DFT results

## KTlBi2S4 (Imma)
r2SCAN+rVV10 results
hole mass in the heaviest direction: 0.23 mₑ
holes' distance to the next band at their edge: 0.20 eV
electrons' least distance to the next band, among the states near their edge: 0.08 eV
holes' least distance to the next band, among the states near their edge: 0.17 eV
greatest mass of either carrier in any direction: 0.56 mₑ

## Li2TlO(OH) (Amm2)
r²SCAN results
hole mass in the heaviest direction: 5.76 mₑ
holes' distance to the next band at their edge: 1.49 eV
electrons' least distance to the next band, among the states near their edge: 4.22 eV
holes' least distance to the next band, among the states near their edge: 1.34 eV
mean hole mass within the layers in r2SCAN: 0.67 mₑ

## FeIn2GaSe4 (P1)
r2SCAN+rVV10 results
hole mass in the heaviest direction: 3.45 mₑ
holes' distance to the next band at their edge: 0.68 eV
electrons' least distance to the next band, among the states near their edge: 0.02 eV
holes' least distance to the next band, among the states near their edge: 0.48 eV

## Ca3Al2As4 (Pnnm)
r2SCAN+rVV10 results
hole mass in the heaviest direction: 0.71 mₑ
holes' distance to the next band at their edge: 0.01 eV
electrons' least distance to the next band, among the states near their edge: 0.02 eV
holes' least distance to the next band, among the states near their edge: 0.00 eV
distance from the electrons' edge to the other spin's: 0.00 eV
distance from the holes' edge to the other spin's: 0.00 eV

## Sr4Bi2O (I4mm)
r2SCAN+rVV10 results
hole mass in the heaviest direction: 1.64 mₑ
holes' distance to the next band at their edge: 0.00 eV
electrons' least distance to the next band, among the states near their edge: 0.26 eV
holes' least distance to the next band, among the states near their edge: 0.00 eV
mean mass of the heavier carrier: 0.39 mₑ

## Sr2YSbO6 (R-3)
r²SCAN results
hole mass in the heaviest direction: 3.57 mₑ
holes' distance to the next band at their edge: 0.69 eV
electrons' least distance to the next band, among the states near their edge: 1.45 eV
holes' least distance to the next band, among the states near their edge: 0.12 eV

## NaPbLaSe3 (Cmcm)
a calculation of effective masses (r2SCAN on HSE06's structure, without spin-orbit coupling) results
hole mass in the heaviest direction: 47.69 mₑ
holes' distance to the next band at their edge: 0.00 eV
electrons' least distance to the next band, among the states near their edge: 0.00 eV
holes' least distance to the next band, among the states near their edge: 0.00 eV
distance from the electrons' edge to the other spin's: 0.00 eV
distance from the holes' edge to the other spin's: 0.00 eV

## NaNbS2 (P-6m2)
r2SCAN+rVV10 results
hole mass in the heaviest direction: 0.87 mₑ
holes' distance to the next band at their edge: 2.73 eV
electrons' least distance to the next band, among the states near their edge: 0.94 eV
least vertical distance from the holes' band to the next, near its edge: 2.62 eV